Computed values

At the r2SCAN on r2SCAN+rVV10 geometries level, a substrate-free Hf0.5Zr0.5O2 film with a thickness of 8 cation layers, cut parallel to the (101) plane of the polar Pca21 crystal (polar axis c, Hf and Zr in alternate planes, bare) (remark: not checked against measurements; it may have no barrier to the lower form; only metastable) shows a vacuum level on the side the polarization points toward minus that on the opposite side of -2.13 eV.